DFT results

* Ba2Ca3Mg2 (Cmmm): r2SCAN net magnetic moment μ 0.00 μB per atom
* Cu2MnTi3(PO4)6 (P1): r2SCAN+U net magnetic moment μ 0.08 μB per atom
* Y2ZrNi2 (Immm): r2SCAN net magnetic moment μ 0.00 μB per atom
* BaSrNiIr (R3m): r2SCAN+rVV10 net magnetic moment μ 0.00 μB per atom
* BaLa3Ti4O12 (P1): r2SCAN+U net magnetic moment μ 0.15 μB per atom
* BaSr2Ge (Cmcm): r2SCAN net magnetic moment μ 0.02 μB per atom
* SrCrO3 (I4/mcm): r2SCAN+U net magnetic moment μ 0.00 μB per atom
* LaIr3 (R-3m): PBE0 net magnetic moment μ 0.00 μB per atom